DFT results

Within PET-OMat-S (machine-learned potential), InCo6Sb [#123] is found to have a C44 of 75.24 GPa, a VRH Poisson's ratio of 0.360, a polycrystalline longitudinal sound velocity of 4.685 km s⁻¹, a polycrystalline transverse sound velocity of 2.192 km s⁻¹ and a Θ_D (elastic) of 312.4 K. Zn2Au3Nb [#123] was studied in PET-OMat-S (machine-learned potential), where its C44 equals 56.66 GPa, its VRH Poisson's ratio equals 0.374, its polycrystalline longitudinal sound velocity equals 3.583 km s⁻¹, its polycrystalline transverse sound velocity equals 1.608 km s⁻¹ and its Θ_D (elastic) equals 211.2 K. TlFeRuTa [#216] was studied in PBEsol, where its C44 equals 101.4 GPa, its VRH Poisson's ratio equals 0.329, its polycrystalline longitudinal sound velocity equals 4.823 km s⁻¹, its polycrystalline transverse sound velocity equals 2.434 km s⁻¹ and its Θ_D (elastic) equals 328.1 K. Ni3PdSc4 [#166] was studied in MACE-MPA-0 (machine-learned potential), where its C44 equals 45.12 GPa, its VRH Poisson's ratio equals 0.326, its polycrystalline longitudinal sound velocity equals 5.297 km s⁻¹, its polycrystalline transverse sound velocity equals 2.693 km s⁻¹ and its Θ_D (elastic) equals 352.7 K. Within PET-OMat-S (machine-learned potential), V2TiN [#129] (on the lattice of ZrV2N) is found to have a C44 of 48.98 GPa, a VRH Poisson's ratio of 0.313, a polycrystalline longitudinal sound velocity of 6.408 km s⁻¹, a polycrystalline transverse sound velocity of 3.343 km s⁻¹ and a Θ_D (elastic) of 471.6 K. Within PET-OMat-S (machine-learned potential), Mn2AlAu [P4/mmm] is found to have a C44 of 83.08 GPa, a VRH Poisson's ratio of 0.305, a polycrystalline longitudinal sound velocity of 4.677 km s⁻¹, a polycrystalline transverse sound velocity of 2.475 km s⁻¹ and a Θ_D (elastic) of 336.9 K. Within PET-MAD-S 1.6 (machine-learned potential), Al3Ga2PdLi3 [#189] is found to have a C44 of 37.11 GPa, a VRH Poisson's ratio of 0.226, a polycrystalline longitudinal sound velocity of 5.425 km s⁻¹, a polycrystalline transverse sound velocity of 3.229 km s⁻¹ and a Θ_D (elastic) of 427.3 K. Within PET-MAD-S 1.6 (machine-learned potential), Zn3Be2SSe4 [#119] is found to have a C44 of 51.63 GPa, a VRH Poisson's ratio of 0.260, a polycrystalline longitudinal sound velocity of 5.086 km s⁻¹, a polycrystalline transverse sound velocity of 2.899 km s⁻¹ and a Θ_D (elastic) of 354.7 K.